Formula & Case & Theory & Remark & Result \\
\hline
gaseous CoCp(NH3)⁻ & quartet, in loosely held pieces, anion of: ammine(cyclopentadienyl)cobalt & ωB97X-D3(BJ) & a structure keeps a stray imaginary mode; the ion is at best metastable & minimum internuclear distance r$_{min}$(Co–C) 2.362 Å; internuclear separation R(Co–N) 5.395 Å \\
gaseous CoMe(CO)2⁻ & doublet, anion of: dicarbonyl(methyl)cobalt & ωB97X-D3(BJ) & - & shortest Co–C bond length (central atom to ligand) 1.767 Å; longest centre–ligand distance r$_{max}$(Co–C) 2.042 Å; smallest C–Co–C bond angle 95 degrees; largest C–Co–C bond angle 135 degrees \\
gaseous Co(vtms)(CO)2(NO) & vtms: vinyltrimethylsilane & PBE0-D3(BJ) & - & min. d(Co-C) (central atom–ligand) 1.784 Å; r$_{max}$(Co–C), central atom to ligand 2.148 Å; d(Co-N), centre to ligand 1.669 Å; IAO net atomic charge on the central cobalt atom 0.76 e; net Bader charge on the Co center 0.72 e \\
gaseous Co(C2H4)2⁻ & triplet, anion of: bis(ethylene)cobalt & ωB97X-D3(BJ) & - & shortest Co–C bond length (central atom to ligand) 1.968 Å; longest centre–ligand distance r$_{max}$(Co–C) 1.975 Å; C2H4-Co-C2H4 angle 151 degrees \\
gaseous Co(CO)4⁺ & triplet, cation of: tetracarbonylcobalt & ωB97X-D3(BJ) & a ground state's spin is unsure & shortest Co–C bond length (central atom to ligand) 1.986 Å; longest centre–ligand distance r$_{max}$(Co–C) 1.999 Å; smallest C–Co–C bond angle 98 degrees; largest C–Co–C bond angle 147 degrees \\